Simulation summary

* Al2AsSb (P-4m2), -3% uniaxial strain along [100]: rVV10 hole mass (harmonic mean over directions) 0.180 m_e